First-principles data

Calculations on electrons in InSbTe3 (R3m) with HSE06+SOC yield a Seebeck coefficient at 900 K (doping 1e+18 per cm³) of -87 μV/K, a Seebeck coefficient at 900 K (doping 1e+19 per cm³) of -116 μV/K, a Seebeck coefficient at 900 K (doping 1e+20 per cm³) of -218 μV/K and a Seebeck coefficient at 900 K (doping 1e+21 per cm³) of -108 μV/K.
Calculations on erbium orthotantalate (ErTaO₄) (#13) (calculated at 600 K) with r2SCAN yield a frequency below which heat is carried (50%) of 69 cm-1 and a frequency below which heat is carried (90%) of 409 cm-1.
Calculations on K3Tb(PO4)2 (P21/m) (at 600 K) with r2SCAN yield a frequency below which heat is carried in 100 nm grains (50%) of 54 cm-1 and a frequency below which heat is carried in 100 nm grains (90%) of 262 cm-1.
Calculations on the tungsten molybdenum sulfide WMoS₄ (#187) with r²SCAN+rVV10 and r²SCAN yield a strongest infrared line of 384 cm-1, a strongest infrared line's intensity of 38.8 km/mol, a total infrared intensity of 54.3 km/mol and a highest polar longitudinal frequency of 473 cm-1.
Calculations on CaLuO(BO₃) (#62) (calculated at 600 K) with r2SCAN yield a lattice thermal conductivity within one 100 nm grain (a) of 1.0 W/(m K), a lattice thermal conductivity within one 100 nm grain (b) of 2.0 W/(m K) and a lattice thermal conductivity within one 100 nm grain (c) of 1.3 W/(m K).
With r²SCAN+rVV10, we obtain for the cesium holmium cobalt selenide CsHoCoSe₃ (#63) (calculated at 300 K) a frequency below which heat is carried in 100 nm grains (50%) of 48 cm-1 and a frequency below which heat is carried in 100 nm grains (90%) of 109 cm-1.
Calculations on monoclinic HfO2 (P21/c) with r2SCAN yield a rms displacement along one axis (O, 0 K) of 5.2 pm, a rms displacement along one axis (O, 300 K) of 7.0 pm, a rms displacement along one axis (Hf, 0 K) of 2.6 pm and a rms displacement along one axis (Hf, 300 K) of 5.3 pm.
Calculations on europium triperchlorate (Eu(ClO₄)₃) (#176) with r2SCAN yield a nearest neighbours (Cl–O) of 1.41 Å and a nearest neighbours (Eu–O) of 2.44 Å.
With r²SCAN and r²SCAN+rVV10, we obtain for ZnIn₂Te₃Se (#1) a refractive indices for light polarised (at θ = 50° from z and φ = −134° from x) of 2.817, a refractive indices for light polarised (at θ = 43° from z and φ = 19° from x) of 2.914 and a refractive indices for light polarised (at θ = 76° from z and φ = 124° from x) of 2.936.
Calculations on holes in LaYCu2O2Se2 (P4mm) with r²SCAN+SOC yield a Seebeck coefficient at 300 K (doping 1e+18 per cm³) of 522 μV/K, a Seebeck coefficient at 300 K (doping 1e+19 per cm³) of 329 μV/K, a Seebeck coefficient at 300 K (doping 1e+20 per cm³) of 170 μV/K and a Seebeck coefficient at 300 K (doping 1e+21 per cm³) of 65 μV/K.
Calculations on conduction electrons in SrSnSiO₅ (#15) with r²SCAN+SOC yield a highest power factor over relaxation time (300 K) of 2.7 ×10¹⁰ W/(m K² s), a highest power factor over relaxation time (600 K) of 7.5 ×10¹⁰ W/(m K² s) and a highest power factor over relaxation time (900 K) of 13 ×10¹⁰ W/(m K² s).
With r2SCAN, we obtain for SrAu3Ge (P4/nmm) a highest mode slope of 5.8 cm-1/GPa, a highest mode Gruneisen parameter of 2.00, a least Gruneisen parameter of modes from 50 cm-1 of 0.7 and a bulk modulus of 78 GPa.
Calculations on magnesium hydrogen selenite (Mg(HSeO₃)₂) (#14) with r2SCAN yield an energy of formation of -1.32 eV per atom.
Calculations on CdAl₄P₄Se (#160) with HSE06 yield an electronic permittivity of 7.07, a refractive index of 2.66, a birefringence of 0.058, a reflectance below the gap of 0.205 and an electronic polarisability of 34.9 Å³ per formula unit.
Calculations on cubic indium mononitride (calculated at 600 K) with r2SCAN yield a cubic forces at classical thermal displacements percent of harmonic of 25, a four phonon percent of heat carrying phonons scattering of 18 and a tunnelling percent of conductivity of 1.
With HSE06+SOC, we obtain for conduction electrons in barium lanthanum silver selenide BaLaAgSe₃ (#63) a Seebeck coefficient at 900 K (doping 1e+18 per cm³) of -595 μV/K, a Seebeck coefficient at 900 K (doping 1e+19 per cm³) of -398 μV/K, a Seebeck coefficient at 900 K (doping 1e+20 per cm³) of -208 μV/K and a Seebeck coefficient at 900 K (doping 1e+21 per cm³) of -69 μV/K.